Computed values

We ran DFT (PBEsol) on orthorhombic Al$_{6}$Sr in Cmmm, No. 65 and found that its volume is 20.4 Å³ per atom.

When SrNiF6 in R-3m is calculated with DFT (r2SCAN), the total magnetic moment per atom is 0.00 Bohr magnetons per atom.